Calculated properties

AuAgBr3 (space group No. 2) | r²SCAN+rVV10 | computed E_gap with SO coupling 0.00 eV
InGa2Sn (space group Pmmn) | r²SCAN | computed E_gap with SO coupling 0.00 eV
Mn2Pd9Sn (space group P4/mmm) | r²SCAN | computed E_gap with SO coupling 0.00 eV
AuMnLa2C (space group No. 123) | r²SCAN | computed E_gap with SO coupling 0.00 eV